1. Cu2N2C2SO (Pm): rVV10 (remark: doubtful) hole effective mass (harmonic mean over directions) 1.197 m_e
2. ScAsSe$_{3}$ (P2$_{1}$/m): GGA-PBEsol hole effective mass (harmonic mean over directions) 0.501 m_e, Voigt–Reuss–Hill shear modulus 21.13 GPa, Hill Young's modulus E$_{H}$ 53.50 GPa, Voigt-Reuss-Hill Poisson ratio ν$_{VRH}$ 0.266, polycrystalline longitudinal elastic wave velocity v$_{l}$ 3.648 km/s
3. ordered NaIn$_{0.5}$Al$_{0.5}$S$_{2}$ (I-4): r2SCAN+SOC hole effective mass (harmonic mean over directions) 0.813 m_e
4. BeCd2O3 (Imm2): SCAN+rVV10 (remark: doubtful) hole effective mass (harmonic mean over directions) 0.498 m_e
5. BeZn$_{2}$S$_{3}$ (P3m1): GLLB-SC hole effective mass (harmonic mean over directions) 0.479 m_e
6. Al3BP3Sb (Amm2): r2SCAN+D3(BJ) hole effective mass (harmonic mean over directions) 0.284 m_e
7. LiCu$_{2}$VSeS$_{3}$ (Cm): HLE16 (remark: doubtful) hole effective mass (harmonic mean over directions) 1.097 m_e
8. KIn3As2Te2 (P-4m2): r²SCAN (remark: doubtful) hole effective mass (harmonic mean over directions) 1.067 m_e